SiO2(101) (α-cristobalite, single SiOH: 4.9 nm⁻²), O atom (in C4H11O2Si; bonded to C and Si; accepting an H bond from O) of the adsorbed product of the step O-Si(nPr)(OMe)2* + H2O → O-Si(nPr)(OH)(OMe)* + MeOH (earlier: Si(nPr)(OMe)3 binds at O-H and loses OMe as MeOH), 0.61 nm⁻² coverage
functional: PBEsol ΔSCF on r2SCAN+rVV10 geometries
remark: its lab check passed, but had no case like this; the product may have lower forms
O 1s XPS peak position on a binding-energy scale zeroed at the adsorbate-free surface's vacuum level and calibrated with one measured line: 538.17 eV
O 1s chemical shift referenced to the substrate's own O 1s line: 0.22 eV